Calculated properties

| Compound | Space group | System | Functional | Result |
|---|---|---|---|---|
| BiSnIn | No. 216 | - | PBEsol+D3(BJ) | DOS near EF (about ±0.2 eV) 0.397 states/eV per atom; average Fermi velocity 7.384 10⁵ m/s; C11 47.90 GPa; C12 43.02 GPa; C44 -4.84 GPa |
| HfIrSi2 | Pmn21 | - | GGA-PBEsol | DOS near EF (about ±0.2 eV) 0.400 states/eV per atom; arithmetic mean of the Voigt and Reuss shear moduli 56.04 GPa; VRH Young's modulus 152.8 GPa; VRH Poisson's ratio 0.363; polycrystalline longitudinal sound velocity 4.696 km/s; polycrystalline transverse sound velocity 2.175 km/s |
| V4C3 | No. 12 | - | HSE | DOS near EF (about ±0.2 eV) 0.419 states/eV per atom |
| ZnPtSc | No. 107 | - | SCAN | DOS near EF (about ±0.2 eV) 0.313 states/eV per atom; average Fermi velocity 5.509 10⁵ m/s |
| Ba2N2Br | No. 15 | - | HISS | DOS near EF (about ±0.2 eV) 0.145 states/eV per atom |
| NbAuLi | Cmme | at 6 GPa | r²SCAN | DOS near EF (about ±0.2 eV) 0.479 states/eV per atom |
| Sn2AuInNi2 | No. 115 | fixed Cu2InAuSn2 cell | GGA-PBEsol | DOS near EF (about ±0.2 eV) 0.532 states/eV per atom |
| Y2Ni2Te | P-6m2 | - | r²SCAN | DOS near EF (about ±0.2 eV) 1.085 states/eV per atom |